{"compound": "isolated As⁰–Sn⁰ atom pair", "system": "lowest electronic state found, relative to the separate atoms", "method": "scalar-relativistic Hartree-Fock", "remark": "not checked against measurements", "energy relative to the separated atoms at R = 0.3 Å [eV]": 9955.0, "energy relative to the separated atoms at R = 0.35 Å [eV]": 6723.4, "energy relative to the separated atoms at R = 0.4 Å [eV]": 4761.4, "energy relative to the separated atoms at R = 0.45 Å [eV]": 3359.0, "energy relative to the separated atoms at R = 0.5 Å [eV]": 2405.6, "energy relative to the separated atoms at R = 0.6 Å [eV]": 1342.4}
{"compound": "polar orthorhombic (Pca21) ZrO2 with La on 6.25% of the cation sites, Si on 3.12% of the cation sites and compensating vacancies on 1.56% of the O sites", "system": "stress-free, one quasi-random Zr29La2SiO63 cell, uniform polarization reversal through the tetragonal structure", "method": "DFT (PBEsol)", "remark": "not checked against measurements; probably an upper bound", "switching barrier Eb [meV per formula unit]": 29.7}